Simulation summary

compound  space group  case  method  remark  result
AlSb  I-4m2  -  LDA  -  density of states within about 0.2 eV of the Fermi level 0.380 states/eV per atom; mean Fermi velocity 11.79 10⁵ m/s
NbPtS4  -  sheet, +4.8% biaxial strain in its plane  GFN1-xTB (tight binding)  doubtful: the average over energy may be far from the value at the Fermi level itself, and can even change the other way  density of states within about 0.2 eV of the Fermi level 0.737 states/eV per atom
PdSi  P2_13  -  PBE  -  density of states within about 0.2 eV of the Fermi level 0.313 states/eV per atom
Hf2NbCN2  Imm2  -  r²SCAN+rVV10  -  density of states within about 0.2 eV of the Fermi level 0.304 states/eV per atom
Fe3RhN  Pm-3m  +1.6% (111) biaxial strain, out-of-plane dimension fixed  PBE  -  density of states within about 0.2 eV of the Fermi level 1.110 states/eV per atom; spin polarisation near the Fermi level -11.86 %; largest spin moment on one atom 2.308 μB
VPtS4  C2/m  on the lattice of VPtSe4  vdW-DF2  -  density of states within about 0.2 eV of the Fermi level 0.458 states/eV per atom; spin polarisation near the Fermi level 68.69 %; largest spin moment on one atom 1.311 μB
MgN2  I4/mmm  -  LDA  -  density of states within about 0.2 eV of the Fermi level 0.515 states/eV per atom; mean Fermi velocity 4.267 10⁵ m/s
L12 La3In  -  -  PBEsol  -  density of states within about 0.2 eV of the Fermi level 1.378 states/eV per atom; mean Fermi velocity 3.074 10⁵ m/s; shear modulus (Hill average) 21.04 GPa; Young's modulus (Hill average) 54.39 GPa; elastic constant C11 63.30 GPa; elastic constant C12 33.95 GPa
C40 VSi2  P6_422  -  r2SCAN  -  density of states within about 0.2 eV of the Fermi level 0.542 states/eV per atom
Si5C3Ge2  Imm2  at a pressure of 3 GPa  GFN1-xTB (tight binding)  doubtful: it relaxed to a cell whose proportions differ from the given one's by over 8%  density of states within about 0.2 eV of the Fermi level 0.248 states/eV per atom
CoPt2NiSi4  Pm  +2% uniaxial strain along [001], other dimensions held  PBEsol  -  density of states within about 0.2 eV of the Fermi level 0.266 states/eV per atom; energy relative to the unstrained cell 4.763 meV/atom; uniaxial stress, positive in tension 5.800 GPa
SrZn2Sb2  P-3m1  at a pressure of 2 GPa  PBEsol  doubtful  density of states within about 0.2 eV of the Fermi level 0.045 states/eV per atom
Ta2NbPC2  Pm  -  vdW-DF-cx  -  density of states within about 0.2 eV of the Fermi level 0.578 states/eV per atom
Ti2Sn  P6_3/mmc  -  PBEsol  doubtful  density of states within about 0.2 eV of the Fermi level 0.557 states/eV per atom
Hf2Ag  I4/mmm  +3% biaxial strain in the (001) plane  AM05  -  density of states within about 0.2 eV of the Fermi level 0.430 states/eV per atom; mean Fermi velocity 4.234 10⁵ m/s; energy relative to the unstrained cell 14.89 meV/atom; mean in-plane stress, positive in tension 3.819 GPa
FeSi  P6_3/mmc  starting prototype: wurtzite  PBEsol  -  density of states within about 0.2 eV of the Fermi level 1.082 states/eV per atom; mean Fermi velocity 2.674 10⁵ m/s; spin polarisation near the Fermi level -50.06 %; largest spin moment on one atom 1.381 μB; energy relative to the P213 structure 859.2 meV/atom
beta-NiGa  -  with the lattice vectors of NiAl  revTPSS  -  density of states within about 0.2 eV of the Fermi level 0.419 states/eV per atom; mean Fermi velocity 7.459 10⁵ m/s; shear modulus (Hill average) 56.57 GPa; Young's modulus (Hill average) 154.2 GPa; elastic constant C11 216.8 GPa; elastic constant C12 172.9 GPa
FeSe  -  nanosheet, εxx = +2%, other strain components zero, x ∥ shortest lattice vector  PW91  doubtful  density of states within about 0.2 eV of the Fermi level 0.688 states/eV per atom
MnFeCoNi5  Pmm2  -  WC  -  density of states within about 0.2 eV of the Fermi level 0.774 states/eV per atom; spin polarisation near the Fermi level -21.33 %; largest spin moment on one atom 3.014 μB
TiZrCN  R3m  -  PBEsol  -  density of states within about 0.2 eV of the Fermi level 0.299 states/eV per atom; mean Fermi velocity 6.704 10⁵ m/s
AgGaSeTe  P3m1  -1.6% strain applied along the [0001] axis  PBE  -  density of states within about 0.2 eV of the Fermi level 0.358 states/eV per atom; mean Fermi velocity 6.293 10⁵ m/s
half-Heusler ErNiSb  F-43m  -2.25% biaxial strain in the (001) plane  r2SCAN  doubtful  density of states within about 0.2 eV of the Fermi level 1.738 states/eV per atom
In2NAs  P3m1  +1% isotropic strain within the (0001) plane  PBEsol  -  density of states within about 0.2 eV of the Fermi level 0.190 states/eV per atom; mean Fermi velocity 3.678 10⁵ m/s; energy relative to the unstrained cell 1.628 meV/atom; mean in-plane stress, positive in tension 1.271 GPa
AuCuV2Se4  P-6m2  at 15 GPa  PBE  -  density of states within about 0.2 eV of the Fermi level 0.397 states/eV per atom